Computed values

[r2SCAN meta-GGA] Sr₃Au₇Ge₄ (Imm2): resistivity times mean free path along worst axis = 36.6 ×10⁻¹⁶ Ω m²
[r2SCAN meta-GGA] ordered Mg₀.₅Zn₂.₅Pt (Immm): resistivity times mean free path along worst axis = 17.4 ×10⁻¹⁶ Ω m²
[r2SCAN meta-GGA] LaCuAuSi₂ (I-4m2): resistivity times mean free path along worst axis = 18.4 ×10⁻¹⁶ Ω m²
[r2SCAN meta-GGA] Pa₂N₂Po (I4/mmm): resistivity times mean free path along worst axis = 43.6 ×10⁻¹⁶ Ω m², spin polarisation of current = 100 %
[r2SCAN meta-GGA] Hf₅Ga₃ (P6₃/mcm): resistivity times mean free path along worst axis = 30.6 ×10⁻¹⁶ Ω m², spin polarisation of current = -7 %
[r2SCAN meta-GGA] Ba₂Ag₁₂Al₅ (R-3m): resistivity times mean free path along worst axis = 21.9 ×10⁻¹⁶ Ω m²
[r2SCAN meta-GGA] Ti₃Bi₂ (R-3m): resistivity times mean free path along worst axis = 62.3 ×10⁻¹⁶ Ω m²
[r2SCAN meta-GGA] Rh3PdGa4 (Pmmm): resistivity times mean free path along worst axis = 14.7 ×10⁻¹⁶ Ω m²